Computed values

alpha-UCdO4 (ε_biax = +1.5% in the (0001) plane) was studied in GGA-PBEsol, where its directional harmonic mean hole mass ⟨1/mh*⟩⁻¹ equals 1.454 m₀, its E_strain equals 3.515 meV per atom and its mean in-plane stress σ∥ (positive = tensile) equals 2.933 GPa.
Within rVV10, C19H14F6N2 (No. 2) (under an applied pressure of 1.5 GPa) (remark: doubtful: the cell isn't fully relaxed) is found to have a directional harmonic mean hole mass ⟨1/mh*⟩⁻¹ of 3.582 m₀.
Within r²SCAN+D3(BJ), C6H4ClN3 (No. 2) (remark: doubtful) is found to have a directional harmonic mean hole mass ⟨1/mh*⟩⁻¹ of 4.152 m₀.
In2AlPAs2 (No. 156) (under an applied pressure of 6 GPa) was studied in MS1, where its directional harmonic mean hole mass ⟨1/mh*⟩⁻¹ equals 0.193 m₀.
Within GGA-PBEsol, Sc3InAlN5 (No. 160) (under an applied pressure of 4 GPa) is found to have a directional harmonic mean hole mass ⟨1/mh*⟩⁻¹ of 0.631 m₀.
BeCu2ZrS4 (No. 121) was studied in mBEEF (remark: doubtful), where its directional harmonic mean hole mass ⟨1/mh*⟩⁻¹ equals 1.274 m₀.
Ca2AuO2Cl (No. 166) (ε_biax = +2% in the (0001) plane) was studied in r²SCAN (remark: doubtful), where its directional harmonic mean hole mass ⟨1/mh*⟩⁻¹ equals 7.094 m₀.
Within r²SCAN, chalcopyrite AgGaS2 (ε_biax = +3.6% in the (100) plane) is found to have a directional harmonic mean hole mass ⟨1/mh*⟩⁻¹ of 0.530 m₀, a median optical excitation energy of 5.941 eV, an E_strain of 10.67 meV per atom and a mean in-plane stress σ∥ (positive = tensile) of 2.241 GPa.
C18H10Br2N2 (No. 14) was studied in MVS, where its directional harmonic mean hole mass ⟨1/mh*⟩⁻¹ equals 2.843 m₀.
Within rVV10, C4H12Br4FeAs (F-43m) is found to have a directional harmonic mean hole mass ⟨1/mh*⟩⁻¹ of 1.052 m₀ and a largest on-site spin moment of 3.674 Bohr magnetons.
CaHgPH (No. 166) was studied in MS-B86bl, where its directional harmonic mean hole mass ⟨1/mh*⟩⁻¹ equals 0.117 m₀.
Within MS-B86bl, Al6MoO12 (No. 148) (remark: doubtful) is found to have a directional harmonic mean hole mass ⟨1/mh*⟩⁻¹ of 2.656 m₀.
Within TM, higher manganese silicide Mn4Si7 (-1.6% strain applied along the [001] axis) (remark: doubtful: the cell isn't fully relaxed) is found to have a directional harmonic mean hole mass ⟨1/mh*⟩⁻¹ of 1.903 m₀, an E_strain of 3.954 meV per atom and a σ_uniaxial (tensile > 0) of -6.388 GPa.
fcc Ar (No. 225) was studied in SCAN+rVV10 (remark: doubtful), where its directional harmonic mean hole mass ⟨1/mh*⟩⁻¹ equals 2.239 m₀.
Within GGA-PBEsol, Na3Sr3Sb2Bi (No. 189) is found to have a directional harmonic mean hole mass ⟨1/mh*⟩⁻¹ of 0.219 m₀.
PbAg2GeO4 (No. 23) (under an applied pressure of 12 GPa) was studied in r²SCAN, where its directional harmonic mean hole mass ⟨1/mh*⟩⁻¹ equals 0.841 m₀.
Within r²SCAN, LiLuNiGe (No. 216) is found to have a directional harmonic mean hole mass ⟨1/mh*⟩⁻¹ of 0.271 m₀.
Within GGA-PBEsol, CaLa2O4 (Fd-3m) is found to have a directional harmonic mean hole mass ⟨1/mh*⟩⁻¹ of 2.356 m₀, a Hill shear modulus of 36.16 GPa, an E_VRH of 96.42 GPa, an elastic stiffness c11 of 137.5 GPa and an elastic stiffness c12 of 75.94 GPa.
CsRb3Cd4O2S4 (No. 1) (constrained to the CsRb3Cd4O2Se4 lattice) was studied in r²SCAN, where its directional harmonic mean hole mass ⟨1/mh*⟩⁻¹ equals 0.980 m₀.
AlGa3S4Br4 (No. 8) was studied in DFT-LDA, where its directional harmonic mean hole mass ⟨1/mh*⟩⁻¹ equals 1.069 m₀.
Within rMGGAC, CdPb3SSe3 (No. 71) (ordering with Imm2 symmetry, 42% of pairs unlike) is found to have a directional harmonic mean hole mass ⟨1/mh*⟩⁻¹ of 0.130 m₀ and a median optical excitation energy of 3.620 eV.
Kr (No. 225) (under an applied pressure of 2 GPa) was studied in HSE06+D3 (remark: doubtful), where its directional harmonic mean hole mass ⟨1/mh*⟩⁻¹ equals 1.416 m₀.
CdAt2 (No. 166) was studied in r²SCAN+rVV10+SOC, where its directional harmonic mean hole mass ⟨1/mh*⟩⁻¹ equals 0.367 m₀.
Within SCAN+rVV10, In2Si2O7 (No. 227) (under an applied pressure of 15 GPa) is found to have a directional harmonic mean hole mass ⟨1/mh*⟩⁻¹ of 1.538 m₀.